compound	symmetry	functional	occupation n_3d per Sc atom	occupied Sc 3d band centre relative to E$_F$ [eV]	occupation n_5d per Ta atom	occupied Ta 5d band centre relative to E$_F$ [eV]	occupation n_5d per Pt atom	occupied Pt 5d band centre relative to E$_F$ [eV]
Pt$_4$TaSc	C2/m, No. 12	DFT-r2SCAN	1.8	-2.65	3.8	-3.26	9.0	-3.49